Calculated properties

| Compound | Case | Functional | Remark | Result |
|---|---|---|---|---|
| clean W(110) surface | reaction HfCl4 → HfCl3* + Cl* at a full inhibitor layer of N,N-dimethylaniline (bound by PhNMe2 → C8H10N* + ½ H2; 2.0 per nm²), less one molecule per cell,, 1.48 nm² supercell, gas pressure 10 Pa | transition-state theory on r²SCAN+rVV10 | not checked against measurements; from a constrained structure, not a true saddle; with estimated vibrations | Arrhenius activation energy Ea with the adsorbed state as initial state, T = 250 °C 0.29 eV; log10(ν / s⁻¹) of the reaction out of the adsorbed state at 250 °C 13.1; log10 of the surface reaction rate constant relative to the adsorbed state, k in s⁻¹, T = 250 °C 10.3; log10 of the rate constant of the reverse reaction in s⁻¹ at 250 °C 12.7; log10 of the site-normalized forward reaction rate in s⁻¹ at 250 °C, treating the reaction as irreversible 4.1 |
| dried a-SiO2 substrate with strained Si exposed at the surface and free OH at 1.4 groups/nm² | reaction SiCl4 → SiCl3* + Cl* (opening one of the surface's Si-O bonds), 1.45 nm² supercell, gas pressure 10 Pa | transition-state theory on optB88-vdW//r²SCAN+rVV10 | r2SCAN+rVV10 missed its lab check on sticking probabilities; one patch of a glass that a learned potential made; the slab has a lower form | Arrhenius activation energy Ea with the adsorbed state as initial state, T = 250 °C 0.76 eV; log10 of the surface reaction rate constant relative to the adsorbed state, k in s⁻¹, T = 250 °C 4.5; log10 of the rate constant of the reverse reaction in s⁻¹ at 250 °C -1.5; log10 of the site-normalized forward reaction rate in s⁻¹ at 250 °C, treating the reaction as irreversible -1.2 |
| clean Ru(0001) surface | reaction AlMe3 → C3H8Al* + H* (by C-H scission; AlMe3 = trimethylaluminium) at a full inhibitor layer of aniline (bound by aniline → C6H6N* + ½ H2; 1.9 per nm²), 1.57 nm² supercell, gas pressure 10 Pa | transition-state theory on rev-vdW-DF2//r²SCAN+rVV10 | not checked against measurements; an unconfirmed saddle; other bonds change too; with estimated vibrations | Arrhenius activation energy Ea with the adsorbed state as initial state, T = 250 °C 0.34 eV; log10 of the surface reaction rate constant relative to the adsorbed state, k in s⁻¹, T = 250 °C 9.8; log10 of the rate constant of the reverse reaction in s⁻¹ at 250 °C 6.7; lg of the reactive collision probability at the surface at 250 °C 0.0 |
| a-Si3N4 with 4.3 F/nm² and 4.3 NH/nm² | reaction N-H* + HfCl4 → N-HfCl3* + HCl, 1.16 nm² supercell, gas pressure 10 Pa | transition-state theory on HSE06-D3(BJ)//r²SCAN+rVV10 | r2SCAN+rVV10 missed its lab check on sticking probabilities; its edge-sharing tetrahedra may be unusually reactive; one patch of a glass that a learned potential made; the slab has a lower form; with estimated vibrations | Arrhenius activation energy Ea with the adsorbed state as initial state, T = 250 °C 1.05 eV; log10 of the surface reaction rate constant relative to the adsorbed state, k in s⁻¹, T = 250 °C 2.9; log10 of the rate constant of the reverse reaction in s⁻¹ at 250 °C 10.2; lg of the reactive collision probability at the surface at 250 °C -3.8 |
| amorphous Al2O3 surface bearing 7.2 OH groups per nm² | reaction OH* + Hacac → acac* + H2O (Hacac = acetylacetone (enol)), 1.11 nm² supercell, gas pressure 10 Pa | transition-state theory on optB88-vdW//r²SCAN+rVV10 | r2SCAN+rVV10 missed its lab check on sticking probabilities; one patch of a glass that a learned potential made; the slab has a lower form | Arrhenius activation energy Ea with the adsorbed state as initial state, T = 250 °C 0.66 eV; log10 of the surface reaction rate constant relative to the adsorbed state, k in s⁻¹, T = 250 °C 6.7; lg of the reactive collision probability at the surface at 250 °C -0.2 |
| amorphous HfO2 surface bearing 6.7 OH groups per nm² | reaction [C5H13O2Si]* + Ru(tmm)(CO)3 → [C5H13O2Si]Ru(tmm)(CO)2* + CO (Ru(tmm)(CO)3 = tricarbonyl(trimethylenemethane)ruthenium) at a full inhibitor layer of trimethoxy(propyl)silane (bound by Si(nPr)(OMe)3 + H* → SiC5H13O2* + CH4O; 2.5 per nm²), 1.19 nm² supercell, gas pressure 10 Pa | transition-state theory on r²SCAN+rVV10 | not checked against measurements; one patch of a glass that a learned potential made; with estimated vibrations | Arrhenius activation energy Ea with the adsorbed state as initial state, T = 250 °C 1.84 eV; log10(ν / s⁻¹) of the reaction out of the adsorbed state at 250 °C 13.2; log10 of the surface reaction rate constant relative to the adsorbed state, k in s⁻¹, T = 250 °C -4.5; log10 of the rate constant of the reverse reaction in s⁻¹ at 250 °C 11.3; lg of the reactive collision probability at the surface at 250 °C -17.9 |
| bare TiN(100) | reaction MoCl5 → MoCl4* + Cl* at a full inhibitor layer of benzenethiol (bound by PhSH → C6H5S* + ½ H2; 2.8 per nm²), less one molecule per cell,, 1.78 nm² cell, gas at 10 Pa | transition-state theory on rev-vdW-DF2//r²SCAN+rVV10 | not checked against measurements; an unconfirmed saddle; the inhibitors move aside, over an unknown barrier; with estimated vibrations | Arrhenius activation energy Ea with the adsorbed state as initial state, T = 400 °C 1.14 eV; log10 of the surface reaction rate constant relative to the adsorbed state, k in s⁻¹, T = 400 °C 4.7; log10 of the rate constant of the reverse reaction in s⁻¹ at 400 °C 9.7; log10 of the site-normalized forward reaction rate in s⁻¹ at 400 °C, treating the reaction as irreversible 4.0 |